Computed values

compound & symmetry & case & functional & remark & result \\
\hline
orthorhombic ZrRu₃Al₂ & Cmmm & (311) facet & r2SCAN & on (311), next to Al, Ru and Zr & dissociative adsorption barrier of gas-phase N₂ (r2SCAN) 0.33 eV; DFT-r2SCAN reaction barrier for N₂ dissociation from the adsorbed molecular precursor 1.61 eV; transition-state energy ETS for dissociative adsorption of N₂ (r²SCAN) 0.33 eV; adsorption energy ΔE_ads of N₂ dissociated into neighboring fragments, calculated with r2SCAN -0.67 eV \\
tetragonal ScTiGa₄ & I-4m2 & (001) facet & r2SCAN & on the Sc side of (001), next to Sc & dissociative adsorption barrier of gas-phase N₂ (r2SCAN) 0.03 eV \\
orthorhombic La₁₂AlGe₈Si₃ & Amm2 & (001) facet & r2SCAN & on the second side of (001), with the saddle 0.96 eV below the gas & dissociative adsorption barrier of gas-phase N₂ (r2SCAN) 0.00 eV \\
Sr2Ir5Ga2 & R-3m & (10-11) surface & r2SCAN & on (10−11), with the saddle 0.60 eV below the gas & dissociative adsorption barrier of gas-phase N₂ (r2SCAN) 0.00 eV \\
FeBe2 & Fd-3m & (111) surface & r2SCAN & on the Fe side of (111), nearest to Fe & dissociative adsorption barrier of gas-phase N₂ (r2SCAN) 0.08 eV \\
orthorhombic LuAl₄ & Imma & (105) facet & r2SCAN & on (105), next to Al and Lu & dissociative adsorption barrier of gas-phase N₂ (r2SCAN) 0.60 eV; DFT-r2SCAN reaction barrier for N₂ dissociation from the adsorbed molecular precursor 0.19 eV; adsorption energy ΔE_ads of N₂ dissociated into neighboring fragments, calculated with r2SCAN -2.98 eV \\
trigonal Ce₂ZrN₃ & P-3m1 & (10-12) facet & r2SCAN & on (10−12), next to Ce, N and Zr & dissociative adsorption barrier of gas-phase N₂ (r2SCAN) 1.65 eV; DFT-r2SCAN reaction barrier for N₂ dissociation from the adsorbed molecular precursor 2.24 eV; transition-state energy ETS for dissociative adsorption of N₂ (r²SCAN) 1.650 eV; adsorption energy ΔE_ads of N₂ dissociated into neighboring fragments, calculated with r2SCAN 1.22 eV \\
Er2Ru2Sn & C2/c & (11-1) surface & r2SCAN & on (11−1), with the saddle 0.78 eV below the gas & dissociative adsorption barrier of gas-phase N₂ (r2SCAN) 0.00 eV \\